First-principles data

Q: What does HSE06 on r2SCAN geometries give for an O atom (bonded to 3 Ga; 2.59 Å from the defect) at an O vacancy with one H 2.2 Å away (charge -1; as H on metal; the missing O was bonded to 3 Ga; the metals nearest to the vacant site are Ga at 1.5 Å, Ga at 1.6 Å, Ga at 2.2 Å, In at 3.2 Å and Ga at 3.4 Å) in amorphous In-Ga oxide (In:Ga = 1:5) (remark: such values missed their lab check; a learned potential made the glass; metals trap two of the electrons, and in HSE06 such forms are almost never as stable as charge +1)?
A: The ¹⁷O quadrupole coupling C_Q (eQV_zz/h) is 6.28 MHz.

Task: estimate the HSE06 on r2SCAN geometries result for an O atom (bonded to 2 Ga and 1 Zn; 2.80 Å from the defect) (the higher in coupling of 2 such) at interstitial H (charge -1; as H on metal; nearest metals Zn at 1.6 Å, Ga at 1.8 Å, Ga at 2.7 Å, Ga at 2.8 Å and Ga at 2.8 Å) in amorphous Ga-Zn oxide (Ga:Zn = 5:1) (remark: such values missed their lab check; a learned potential made the glass; usually not the lowest form at this charge).
Answer: ¹⁷O quadrupole coupling C_Q (eQV_zz/h) 5.47 MHz

Task: estimate the r²SCAN result for an O atom (bonded to 4 In; 3.17 Å from the defect) at interstitial H (charge -1; as a hydroxyl; nearest metals In at 2.5 Å, In at 2.6 Å, In at 2.6 Å, Ga at 2.7 Å and Zn at 3.0 Å) in non-crystalline In–Ga–Zn oxide with [In]:[Ga]:[Zn] = 5:1:3 (remark: such values missed their lab check; a learned potential made the glass; it may ionize in a larger cell; metals trap two of the electrons, and in HSE06 such forms are almost never as stable as charge +1).
Answer: ¹⁷O quadrupole coupling C_Q (eQV_zz/h) -2.92 MHz and EFG asymmetry parameter η 0.27

Task: estimate the r²SCAN result for an O atom (bonded to 2 Ga and 1 Zn; 2.48 Å from the defect) at an O vacancy (charge +2; the missing O was bonded to 2 Ga and 1 Zn; nearest metals Ga at 1.6 Å, Ga at 2.4 Å, Zn at 2.7 Å, Ga at 3.0 Å and Ga at 3.5 Å) in amorphous In-Ga-Zn oxide (In:Ga:Zn = 1:4:1) (remark: such values missed their lab check; a learned potential made the glass; includes a lasting rearrangement of the glass).
Answer: ¹⁷O quadrupole coupling C_Q (eQV_zz/h) 6.45 MHz and EFG asymmetry parameter η 0.45